{"formula": "Ga2O3 with an amorphous structure", "case": "Ga atom (neighbours O at 1.82, 1.83, 1.88 and 1.96 Å; nearest metal Ga at 3.16 Å; 2.49 Å from the defect) at interstitial H (charge +1; as a hydroxyl; nearest metals Ga at 2.5 Å, Ga at 2.7 Å, Ga at 2.8 Å, Ga at 2.8 Å and Ga at 2.8 Å)", "xc": "r2SCAN meta-GGA", "remark": "such values missed their lab check; a learned potential made the glass", "⁷¹Ga quadrupolar coupling constant C_Q [MHz]": 23.3, "asymmetry ηQ of the quadrupole coupling tensor": 0.84}
{"formula": "non-crystalline In–Ga–Zn oxide with [In]:[Ga]:[Zn] = 1:3:6", "case": "Ga atom (bonded to 4 O; 3.19 Å from the defect) at an O vacancy holding one H (charge -1; as H on metal; the missing O was bonded to 1 In, 2 Ga and 1 Zn; nearest metals Ga at 1.7 Å, Ga at 1.7 Å, Zn at 1.9 Å, In at 2.6 Å and Ga at 3.2 Å)", "xc": "r2SCAN meta-GGA", "remark": "such values missed their lab check; a learned potential made the glass; metals trap two of the electrons, and in HSE06 such forms are almost never as stable as charge +1", "⁷¹Ga quadrupolar coupling constant C_Q [MHz]": 9.5, "asymmetry ηQ of the quadrupole coupling tensor": 0.75}
{"formula": "InGaZnO4 (amorphous, quench rate = 3 K/ps)", "case": "Ga atom (bonded to 4 O; 3.00 Å from the defect) at an O vacancy (charge 0; the missing O was bonded to 1 Ga and 2 Zn; nearest metals Ga at 1.4 Å, Zn at 1.8 Å, Zn at 1.9 Å, Ga at 2.9 Å and Ga at 3.0 Å)", "xc": "r2SCAN meta-GGA", "remark": "such values missed their lab check; a learned potential made the glass", "⁷¹Ga quadrupolar coupling constant C_Q [MHz]": 20.2, "asymmetry ηQ of the quadrupole coupling tensor": 0.79}
{"formula": "non-crystalline In–Ga–Zn oxide with [In]:[Ga]:[Zn] = 4:2:3", "case": "Ga atom (bonded to 4 O at 1.81 to 1.91 Å), defect-free, quenched sample 4", "xc": "r2SCAN meta-GGA", "remark": "such values missed their lab check; a learned potential made the glass", "⁷¹Ga quadrupolar coupling constant C_Q [MHz]": 17.9, "asymmetry ηQ of the quadrupole coupling tensor": 0.11}
{"formula": "non-crystalline In–Ga–Zn oxide with [In]:[Ga]:[Zn] = 1:2:1", "case": "Ga atom (bonded to 4 O at 1.84 to 1.89 Å), defect-free, quenched sample 2", "xc": "r2SCAN meta-GGA", "remark": "such values missed their lab check; a learned potential made the glass", "⁷¹Ga quadrupolar coupling constant C_Q [MHz]": 13.3, "asymmetry ηQ of the quadrupole coupling tensor": 0.87}
{"formula": "non-crystalline In–Ga–Zn oxide with [In]:[Ga]:[Zn] = 1:3:2", "case": "Ga atom (bonded to 4 O; 3.52 Å from the defect) at an O vacancy holding one H (charge -1; as H on metal; the missing O was bonded to 2 In and 1 Ga; nearest metals In at 1.4 Å, In at 1.8 Å, Ga at 2.3 Å, Zn at 3.4 Å and Zn at 3.4 Å)", "xc": "HSE06 on r²SCAN geometries", "remark": "such values missed their lab check; a learned potential made the glass; metals trap two of the electrons, and in HSE06 such forms are almost never as stable as charge +1", "⁷¹Ga quadrupolar coupling constant C_Q [MHz]": 8.6}
{"formula": "non-crystalline In–Ga–Zn oxide with [In]:[Ga]:[Zn] = 3:1:1", "case": "Ga atom (bonded to 4 O at 1.86 to 1.91 Å), defect-free, quenched sample 1", "xc": "r²SCAN with semicore states", "remark": "such values missed their lab check; a learned potential made the glass; the sign means little, as η is near 1", "⁷¹Ga quadrupolar coupling constant C_Q [MHz]": -9.7}
{"formula": "a-InGaO (In:Ga = 1:2)", "case": "Ga atom (bonded to 5 O; 3.72 Å from the defect) at an O vacancy holding one H (charge -1; as H on metal; the missing O was bonded to 2 In and 1 Ga; nearest metals Ga at 1.5 Å, In at 2.0 Å, In at 2.4 Å, Ga at 3.0 Å and Ga at 3.4 Å)", "xc": "HSE06 on r²SCAN geometries", "remark": "such values missed their lab check; a learned potential made the glass; metals trap two of the electrons, and in HSE06 such forms are almost never as stable as charge +1", "⁷¹Ga quadrupolar coupling constant C_Q [MHz]": 21.9}
{"formula": "a-GaZnO (Ga:Zn = 5:1)", "case": "Ga atom (bonded to 4 O; 3.85 Å from the defect) (the higher in coupling of 2 such) at interstitial H (charge +1; as a hydroxyl; nearest metals Ga at 2.5 Å, Ga at 2.5 Å, Zn at 2.6 Å, Zn at 2.9 Å and Ga at 3.1 Å)", "xc": "r2SCAN meta-GGA", "remark": "such values missed their lab check; a learned potential made the glass", "⁷¹Ga quadrupolar coupling constant C_Q [MHz]": 18.0, "asymmetry ηQ of the quadrupole coupling tensor": 0.76}
{"formula": "non-crystalline In–Ga–Zn oxide with [In]:[Ga]:[Zn] = 2:2:1", "case": "Ga atom (bonded to 4 O; 3.68 Å from the defect) at interstitial H (charge -1; as H on metal; nearest metals In at 1.9 Å, In at 2.0 Å, In at 2.8 Å, In at 3.1 Å and In at 3.4 Å)", "xc": "LAK on r²SCAN geometries", "remark": "such values missed their lab check; a learned potential made the glass; usually not the lowest form at this charge", "⁷¹Ga quadrupolar coupling constant C_Q [MHz]": 15.6}
{"formula": "non-crystalline In–Ga–Zn oxide with [In]:[Ga]:[Zn] = 2:1:1", "case": "Ga atom (bonded to 4 O; 2.78 Å from the defect) at an O vacancy holding one H (charge +1; as H on metal; the missing O was bonded to 2 In and 1 Ga; nearest metals In at 2.1 Å, In at 2.1 Å, Ga at 2.8 Å, Zn at 3.7 Å and Ga at 3.9 Å)", "xc": "HSE06 on r²SCAN geometries", "remark": "such values missed their lab check; a learned potential made the glass; includes a lasting rearrangement of the glass", "⁷¹Ga quadrupolar coupling constant C_Q [MHz]": -14.1}
{"formula": "a-InGaO (In:Ga = 1:1)", "case": "Ga atom (bonded to 4 O; 3.43 Å from the defect) at an O vacancy holding two H (charge 0; as two H on metals; the missing O was bonded to 1 In and 2 Ga; nearest metals Ga at 1.9 Å, Ga at 2.0 Å, In at 2.2 Å, In at 3.5 Å and Ga at 3.7 Å)", "xc": "HSE06 on r²SCAN geometries", "remark": "such values missed their lab check; a learned potential made the glass", "⁷¹Ga quadrupolar coupling constant C_Q [MHz]": -15.2}